compound  case  functional  remark  result
Cl-Si(100) surface (2×1, 1 Cl on each dimer atom)  etch step (*Ge)(*Si)SiCl2 + HCl(g) → (*Ge)SiCl3 + *SiH (HCl breaking the Si-Si back bond; once the site has reacted with 1 Cl2; Ge in place of one of the site's Si neighbours), 1.18 nm² cell  r²SCAN+rVV10  includes the strain of a crowded layer; its k-points omit Γ, so the gap may be too wide  slab valence band maximum (VBM) including surface states, relative to vacuum, before reaction -6.11 eV; lowest unoccupied level of the slab relative to the vacuum level before reaction -4.62 eV; highest occupied eigenvalue of the reacted slab, referenced to the vacuum level, with no gas-phase products present -6.18 eV; bottom of the slab's unoccupied states relative to vacuum at the end of the step, with any evolved gas removed -4.55 eV
OH-terminated SiO2(101) (α-cristobalite, single silanols, 4.9 OH nm⁻²)  etch step (*O)2(*S)SiF + HF(g) + H2O(g) → (*O)2SiF2 + *SH + H2O(g) (HF breaking the Si-S back bond, with H2O as the proton's relay; S in place of one of the site's O neighbours), 1.63 nm² cell  r²SCAN+rVV10  -  highest occupied eigenvalue of the reacted slab, referenced to the vacuum level, with no gas-phase products present -7.21 eV; bottom of the slab's unoccupied states relative to vacuum at the end of the step, with any evolved gas removed -1.54 eV; change in perpendicular dipole moment per cell from the starting surface to the end of the step (positive towards the vacuum, any evolved gas removed) 0.12 e Å